{"formula": "TaC/CdZnTe2(001) interface", "xc": "DFT-r2SCAN", "specific interface energy γ_i [J m-2]": 1.44}
{"formula": "Hf5Si3/Si(111) interface, with Se segregation", "xc": "DFT-r2SCAN", "specific interface energy γ_i [J m-2]": 0.57}